Simulation summary

We ran DFT (r2SCAN) on Mo at an interstitial site (Mo_i) in zinc-blende boron monophosphide (space group F-43m) (remark: the spin is unsure; a lower state may be missing) and found that its number of unpaired electrons in the +2 charge state is 0.0, its number of unpaired electrons in the +1 charge state is 1, its number of unpaired electrons in the 0 charge state is 0.0 and its on-site magnetic moment of Mo in the +1 charge state, integrated over the PAW sphere is 0.34 μB.
We ran r²SCAN on r²SCAN+rVV10 cells on amorphous HfSiO4 (remark: a learned potential made the glass) and found that its computed bandgap including band-tail states is 4.81 eV.
We ran transition-state theory on optB88-vdW//r²SCAN+rVV10 on the reaction O-H* + MoCl5 → O-MoCl4* + HCl at a full inhibitor layer of bis(dimethylamino)dimethylsilane (bound by SiMe2(NMe2)2 + H* → SiC4H12N* + C2H7N; 2.3 per nm²) on hydroxylated monoclinic ZrO2(-111), with 4.5 bridging OH per nm² (1.33 nm² cell, gas at 10 Pa) (remark: not checked against measurements; a structure isn't fully relaxed; from a constrained structure, not a true saddle; the final products' energy is unknown; the reference layer relaxed to a lower form; with estimated vibrations) and found that its log10(r_net / s⁻¹) per site at 250 °C, competing reactions neglected is -28.6, its log10(r_net / s⁻¹) per site at 400 °C, competing reactions neglected is -22.3 and its log10(r_net / s⁻¹) per site at 550 °C, competing reactions neglected is -18.3.
We ran hybrid DFT (HSE06) on Gd at the Al position (GdAl) in 2H-aluminium nitride and found that its emission FWHM at 300 K for electron capture in charge state +1 is 0.59 eV.
We ran RPBE//rev-vdW-DF2 on the reaction Hf(N(CH3)2)(NH)* → Hf(N(CH3)2)* + NH* on Hf/N-terminated HfN(100) (remark: this method puts whole depositions too far uphill; the program warned about an electronic state) and found that its reaction energy with each species adsorbed separately is 2.10 eV.
We ran r²SCAN ΔSCF on r²SCAN+rVV10 geometries on a Ga atom (in Cl3GaHHfO2; bonded to 2 O, and to 2 O of the surface) of the adsorbed product of the step Ga-O-H* + HfCl4 → Ga-O-HfCl3* + HCl (earlier: GaMe3 binds at O-H and loses Me as CH4, then H2O replaces the grafted group's Me with OH, releasing CH4 (twice)) on (101) surface of α-cristobalite SiO2 with a single-silanol density of 4.9 nm⁻² (coverage 0.61 per nm²) (remark: not checked against measurements; the product may have lower forms) and found that its Ga 2p3/2 binding energy shift relative to Ga bonded to 3 C in gas-phase trimethylgallium is 0.83 eV, its initial-state part of the Ga 2p3/2 shift (relative to Ga bonded to 3 C in gaseous GaMe3) is 0.92 eV and its final-state (screening) part of the Ga 2p3/2 shift (relative to Ga bonded to 3 C in gaseous GaMe3) is -0.09 eV.
When the reaction [C2H3O2]* + Ru(tmm)(CO)3 → [C2H3O2]Ru(tmm)(CO)2* + CO (Ru(tmm)(CO)3 = tricarbonyl(trimethylenemethane)ruthenium) at a full inhibitor layer of acetic acid (bound by AcOH + OH* → C2H3O2* + H2O; 4.1 per nm²) on amorphous MoO3 with 4.1 OH per nm² (a model of molybdenum's native oxide) (1.46 nm² cell, gas at 10 Pa) is calculated with transition-state theory on optB88-vdW//r²SCAN+rVV10 (remark: not checked against measurements; a structure isn't fully relaxed; from a constrained structure, not a true saddle; one patch of a glass that a learned potential made; the reference layer relaxed to a lower form; with estimated vibrations), the log10 of the rate constant from the adsorbed state in s⁻¹ at 250 °C is -4.1.
We ran rev-vdW-DF2 on adsorbed cyclo[C(CH2CH3)(Si)CHCHCHCH] on the Si-terminated IrSi(011) surface (axes b < a < c) and found that its sum of net atomic Bader charges over the adsorbate is -0.34 e, its ΔΦ (after minus before adsorption) at one adsorbate per 1.57 nm² is -0.43 eV and its largest harmonic frequency of the adsorbed species is 3103 cm^-1.
We ran r²SCAN-D4//ωB97X-D3(BJ) on the gas-phase dissociative ionization e⁻ + AlMe2(NMe3) → AlMe2⁺ + NMe3 + 2 e⁻ (remark: not checked against measurements) and found that its 0 K thermochemical threshold energy is 7.29 eV.
We ran HSE06 on r²SCAN geometries on an O atom (bonded to 4 In; 3.25 Å from the defect) at an O vacancy holding one H (charge -1; as H on metal; the missing O was bonded to 4 In; nearest metals In at 1.7 Å, In at 1.9 Å, In at 2.2 Å, In at 3.1 Å and In at 3.7 Å) in a-In–Ga–Zn–O with cation ratio In:Ga:Zn = 10:1:1 (remark: such values missed their lab check; a learned potential made the glass; it may ionize in a larger cell; metals trap two of the electrons, and in HSE06 such forms are almost never as stable as charge +1) and found that its oxygen-17 quadrupolar coupling C_Q is -2.07 MHz.
We ran DFT (LDA) on 2L-HfS2 (antiparallel, AbC AcB → AbC BaC sliding) (under a vertical pressure of 8 GPa, sites lettered from the bottom, anions in capitals) (remark: not checked against measurements) and found that its 2D stiffness coefficient C11 of a single layer is 86.6 N/m and its 2D stiffness coefficient C12 of a single layer is 15.0 N/m.
We ran ωB97X-D3(BJ) on the transition state of the gas-phase abstraction SiH(N(CH3)2)3 + OH → Si(N(CH3)2)3 + H2O (doublet path) and found that its absolute frequency of the imaginary mode is 139 cm^-1, its length of the additional Si-O bond between the two reactants is 2.91 Å, its Si–O Mayer BO (additional inter-reactant bond) is 0.16, its Hirshfeld group charge Q of the atoms originating from the first reactant is 0.10 e and its net spin population on the first reactant fragment is 0.20.
When the noncentrosymmetric orthorhombic Pca2₁ polymorph of Hf0.5Zr0.5O2 ((101) film at +2% biaxial strain, one quasi-random Hf16Zr16O64 cell, single domain, axis 1 the long one and 3 along the polarization as counted from fluorite) is calculated with DFT-PBEsol (remark: not checked against measurements), the C44 is 78 GPa, the C55 is 69 GPa and the C66 is 110 GPa.
When parallel-stacked bilayer MoSe2 in AbA BcB registry (under a vertical pressure of 8 GPa, sites lettered from the bottom, anions in capitals) is calculated with DFT (LDA) (remark: not checked against measurements), the spacing of the atomic planes bounding the van der Waals gap is 2.577 Å, the electrostatic potential offset between vacuum plateaus (top minus bottom) is -140.5 mV, the in-plane rigid-layer mode frequency is 36.8 cm^-1, the out-of-plane rigid-layer mode frequency is 61.9 cm^-1, the K-point splitting of the top two valence bands is 173 meV and the ⟨φ⟩_top − ⟨φ⟩_bottom (layer averages of the electrostatic potential at the atoms) is -132.4 mV.
When the etch step (*Ge)(*GeH)(*Si)SiH + HCl(g) → (*Ge)(*GeH)(*Si)SiCl + H2(g) (HCl replacing H) on Si0.5Ge0.5(100) 2×1 with a single H bonded to each dimer atom (at a site where one Si atom starts bonded to H at 1.49, Si at 2.36, Ge at 2.40, Ge at 2.45 Å, 1.22 nm² cell) is calculated with HSE06-D3(BJ)//r²SCAN+rVV10 (remark: not checked against measurements; one random arrangement of the alloy), the reactant adsorption energy before reaction (negative means binding) is -0.22 eV, the net reaction energy including product desorption, relative to the separated reactants is -0.83 eV, the energy of reaction from the isolated reactants to the adsorbed products, without desorption is -0.89 eV and the ΔE_des of the gaseous product is 0.06 eV.
We ran HSE06-D3(BJ)//r²SCAN+rVV10 on the reaction C6H6N* + H2 → aniline + H* at a full inhibitor layer of aniline (bound by aniline + OH* → C6H6N* + H2O; 2.7 per nm²) on a-TiO2 with a surface OH coverage of 4.1 per nm² (1.46 nm² cell) (remark: r2SCAN+rVV10 missed its lab check on layers' densities and losses; one patch of a glass that a learned potential made) and found that its reaction barrier from the adsorbed state is 1.15 eV, its transition-state energy referenced to the reactants at infinite separation is 0.98 eV, its E(adsorbed products) − E(separated reactants) is 0.18 eV, its energy of the separated products relative to the separated reactants is 1.47 eV and its energy required to desorb the gaseous product is 1.29 eV.
When an N atom (bonded to H, N and C; donating an H bond to O) of intact adsorbed benzotriazole on (-111)-oriented monoclinic HfO2 after surface hydroxylation (2.3 × 10¹⁴ terminal and 2.3 × 10¹⁴ bridging OH groups/cm²) (coverage 0.76 per nm²) is calculated with PBEsol ΔSCF on r²SCAN+rVV10 geometries (remark: not checked against measurements), the core-level N 1s binding-energy shift (relative to N bonded to H, C and N in gaseous benzotriazole) is -1.09 eV.
When gaseous Fe(OH) (name: hydroxoiron) is calculated with ωB97M-V without VV10//ωB97X-D3(BJ) (remark: a ground state's spin is unsure), the permanent dipole moment (PDM) is 1.12 D.
We ran DFT (r2SCAN) on H at an interstitial site in amorphous InGaZnO4 formed by cooling at 270 K/ps (charge +1, as a hydroxyl whose O is bonded to Ga at 2.00 Å, Zn at 2.04 Å, Zn at 2.10 Å, with the next O 2.11 Å from H) (remark: a learned potential made the glass; this method's wavenumbers just missed their lab check) and found that its harmonic ν(O-H) is 3431 cm^-1, its O–H bond length is 0.983 Å and its Bader charge on H is 0.60 e.
We ran ωB97M-V/SMD//B3LYP-D4 with 12 explicit outer waters on the aqueous half-reaction [Cu(C5H7NO4)(H2O)3] + e⁻ ⇌ [Cu(C5H7NO4)(H2O)]⁻ + 2 H2O (ligand, in any protonation state: L-glutamate) (remark: the method's mean absolute error on like measurements is 0.19 V) and found that its E° vs SHE is 0.07 V.
We ran HSE06 on r²SCAN geometries (VASP) on P substituting for C at an intrinsic stacking fault (ISF) on (111) in carborundum (SiC) (space group F-43m) (charge +1) (remark: not checked against measurements; uncertain by about 0.01 eV from the potential step across the fault) and found that its dopant segregation energy at the site closest to the fault plane, taken from the side of the polar fault with the lower dopant energy, negative values meaning segregation is favored is 0.160 eV and its dopant segregation energy at the most favorable site near the fault, taken from the side of the polar fault with the lower dopant energy, negative values meaning segregation is favored is -0.041 eV.
When a N–B defect pair (NSi–BSi) in diamond cubic elemental silicon (charge -1, C3v symmetry) is calculated with HSE06 at r²SCAN's lattice, the average distance between the defect N and its 3 neighbouring Si atoms in a supercell of 64 lattice sites sampled at a single k-point is 1.841 Å and the average distance between the defect B and its 3 neighbouring Si atoms in a supercell of 64 lattice sites sampled at a single k-point is 2.017 Å.
We ran ωB97X-D3(BJ) on gaseous SiHMe2 (name: hydridodimethylsilicon) and found that its Hirshfeld charge on Si is 0.25 e, its Hirshfeld atomic charge of the terminal H on the Si centre is -0.08 e, its stockholder (Hirshfeld) charge on each methyl ligand is -0.09 e, its Hirshfeld spin population on the Si atom is 0.78, its Hirshfeld Nα − Nβ for the terminal H on the central Si is 0.05 and its Hirshfeld ρs per Me ligand is 0.09.
We ran RPBE//rev-vdW-DF2 on an adlayer of dmpd on Ru(0001) (1.59 nm² cell, dmpd: 2,4-dimethylpentadienyl) (remark: not checked against measurements; lies above a mixture of thinner and denser layers in rev-vdW-DF2) and found that its integral formation energy per adsorbate at 3.1 nm⁻², CH4(g)/H2(g) references is 8.45 eV.
We ran a collision-limit estimate on CCSD(T)//PBE0-D3(BJ) with Lindemann falloff on the gas-phase reaction Al(CH3CH(CH2)CH3)2Br → Al(CH3CH(CH2)CH3)Br + CH3CH(CH2)CH3 (remark: not checked against measurements) and found that its common logarithm of an upper bound to k in s⁻¹ at 300 °C, N2 bath gas at 100 Pa is -9.2.
When tetraisopropoxohafnium adsorbed on a full inhibitor layer of acetylacetone (enol) (bound by Hacac + NH2* → C5H7O2* + NH3; 3.4 per nm²), less one molecule per cell, on amorphous Si3N4 with 4.3 NH2 and 4.3 NH per nm² (1.16 nm² cell, gas at 10 Pa) is calculated with transition-state theory on rev-vdW-DF2//r²SCAN+rVV10 (remark: not checked against measurements; crowded by its periodic images; one patch of a glass that a learned potential made; the slab has a lower form; with estimated vibrations), the log10 of the equilibrium fractional coverage by the intact molecule at 250 °C, ignoring reactions is -8.3.
We ran r²SCAN+rVV10 on a surface Co atom (bonded to 9 Co, and to Si and Cl of the adsorbate; 0.2 Å above the adsorbate-free surface's top heavy atom) beside reacted SiCl4 (split into Cl2Si (on Co) and 2 × Cl (on Co)) on bare Co(0001) slab (coverage 1.19 per nm²) (remark: other products may be lower) and found that its smallest bonded Co–Co distance is 2.40 Å, its largest bonded Co–Co distance is 2.54 Å, its cobalt–silicon bond distance to the adsorbate is 2.35 Å and its cobalt–chlorine bond distance to the adsorbate is 2.37 Å.
We ran PBEsol on r²SCAN+rVV10 geometries on a SrTiO3–SrZrO3 perovskite superlattice with (001) orientation (1 and 1 cation planes in turn, stress-free, space group Pc, pseudocubic axes a ≤ b) (remark: not checked against measurements) and found that its site-averaged aa component of the Sr Born effective charge tensor is 2.50 e, its site-averaged b-axis Born effective charge of strontium is 2.50 e, its average dynamical effective charge of strontium in the c direction is 2.59 e, its site-averaged aa component of the Ti Born effective charge tensor is 6.06 e, its site-averaged b-axis Born effective charge of titanium is 6.06 e and its average dynamical effective charge of titanium in the c direction is 6.20 e.
We ran LAK on r²SCAN geometries on an O atom (bonded to 1 In, 1 Ga and 1 Zn; 2.89 Å from the defect) at an O vacancy (charge 0; the missing O was bonded to 1 In, 1 Ga and 1 Zn; nearest metals Zn at 1.7 Å, In at 1.8 Å, Ga at 2.4 Å, Zn at 2.9 Å and In at 3.2 Å) in a-In–Ga–Zn–O with cation ratio In:Ga:Zn = 2:1:2 (remark: such values missed their lab check; a learned potential made the glass) and found that its oxygen-17 quadrupolar coupling C_Q is 4.40 MHz.
We ran HSE06 on r²SCAN+rVV10 geometries on gallium- and molybdenum-doped TiO2 anatase (2 Ga and 1 Mo in place of titanium in 8 formula units) (lowest arrangement found, stress-free, space group Cm) (remark: not checked against measurements) and found that its computed band gap is 3.66 eV.
When bis(ethylcyclopentadienyl)ruthenium adsorbed on a full inhibitor layer of 3-hexyne (bound by hexyne → C6H9* + ½ H2; 2.7 per nm²), less one molecule per cell, on Cu(111) (clean surface) (1.48 nm² cell) is calculated with optB88-vdW//r²SCAN+rVV10 (remark: not checked against measurements), the molecular adsorption energy (negative if bound) is -1.19 eV.
We ran ωB97M-V/SMD//B3LYP-D4 with 12 explicit outer waters on the loss of H⁺ from [Ni(NH3)2(H2O)4]²⁺ to form [Ni(NH3)2(OH)(H2O)3]⁺ in aqueous solution (remark: this method missed its lab check; the method's mean absolute error on like measurements is 1.6 log units) and found that its dissociation constant (pKa, 25 °C) is 8.5 and its standard Gibbs energy of reaction (ΔrG°) at 25 °C is 48.7 kJ/mol.